DFT results

r2SCAN ΔSCF on r2SCAN+rVV10 geometries run on bare Cu(111), surface Cu atom (bonded to 9 Cu, and to N of the adsorbate; level with the adsorbate-free surface's top heavy atom; one of 3 alike) beside reacted NF3 (split into FN (on Cu) and 2 × F (on Cu)), coverage 1.14 per nm² (remark: its lab check passed, but had no case like this; other products may be lower) finished: Cu 2p3/2 XPS peak position on a Fermi-referenced binding-energy scale calibrated with one measured line = 932.70 eV, ΔBE(Cu 2p3/2) vs. the substrate peak = -0.10 eV, initial-state contribution to the Cu 2p3/2 core-level shift relative to the substrate peak = 0.07 eV, final-state component of the Cu 2p3/2 CLS (referenced to the substrate line) = -0.17 eV